Calculations on Sn2GeSi in Fmm2 with PBEsol yield a volume of 29.2 Å³ per atom.